Computed values

hydroxylated SrO-terminated (001) surface of tetragonal SrTiO3 with 3.3 Sr–Sr bridging OH/nm² and 3.3 lattice OH/nm², etch step *Ti + *OH + HF(g) + NH3(g) → *Ti-F + H2O(g) + NH3(g) (HF turning OH into H2O, with NH3 as the proton's relay, with its F going to Ti), 1.21 nm² surface cell by r2SCAN+rVV10 (remark: the saddle covers only a later part of the step; the surface is metastable, as it has a lower form) => Bader charge of the reacting Ti at the TS 2.29 e, Bader charge of the reacting O at the TS -1.29 e, Bader charge of the reacting F at the TS -0.87 e, Bader charge of the reacting N at the TS -1.17 e